With r²SCAN on HSE06 geometries, we obtain for the selenium-hydrogen pair (Se_As–H_i) in AsGa (charge +1, spin 1/2, about C3v symmetry, nucleus: As with 4 Ga at 2.42 to 2.45 Å, 4.61 Å from the atom with the most spin, mean of 3 alike) (remark: this charge is never the stable one; the isotropic part lacks core polarization; in a test radical the isotropic part was over 25% off the all-electron value) an isotropic ⁷⁵As hyperfine coupling a of 24.5 MHz and an axial ⁷⁵As hyperfine coupling b (A∥ = a + 2b) of 12.9 MHz.